LiH in P6_3/mmc | DFT-r2SCAN | density: 0.71 g/cm³ | energy above competing phases: 23 meV/atom | cohesive energy: 2.40 eV/atom [measured: LiH (Fm-3m): cohesive energy 112.1 kcal/mol; LiH (rock-salt, Fm-3m): density 0.8 g/cm³]
Sc2In8O11 in I4/m, temperature: 300 | Boltzmann equation in PET-MAD, on a structure that the potential relaxed and DFT didn't | share of the lattice thermal conductivity that is tunnelling between modes at 300 K by the Boltzmann equation in a learned potential: 7.21 % | share of the heat-carrying phonons' scattering that is by four-phonon collisions at 300 K by the Boltzmann equation in a learned potential: 16.3 % | free path beyond which half of the heat is carried at 300 K by the Boltzmann equation in a learned potential: 85.0 nm | lattice thermal conductivity along a at 300 K by the Boltzmann equation in a learned potential: 8.54 W/(m K) | lattice thermal conductivity along b at 300 K by the Boltzmann equation in a learned potential: 8.54 W/(m K) | lattice thermal conductivity along c at 300 K by the Boltzmann equation in a learned potential: 3.82 W/(m K)
CaLaO2 in I41/amd | r²SCAN, for the best-conducting or the mean polarisation | energy of the lowest plasmon for the best-conducting or the mean polarisation: 2.38 eV
Na2Ba3Zr(PO4)4 in P-3 | DFT-HSE06 | calculated band gap: 4.06 eV